DFT results

| formula | symmetry | theory | D(E) averaged from about 0.2 eV below to about 0.2 eV above EF [states/eV per atom] | Fermi velocity averaged over the Fermi surface [10⁵ m/s] |
|---|---|---|---|---|
| ZrHfRu | I4mm | hybrid DFT (HSE06) | 0.728 | 4.252 |